DFT results

wurtzite AlN (P63mc), Hf on Al's site next to Li on Al's site, charge +1, spin 1, about Cs symmetry, nucleus: N with 3 Al at 1.89 to 1.91 Å and 1 Li at 2.14 Å, with the most spin, mean of 2 alike | r2SCAN on HSE06 geometries | quadrupole coupling eQVzz/h of ¹⁴N 5.31 MHz | net spin on the atom (in its Voronoi cell) 0.716 electrons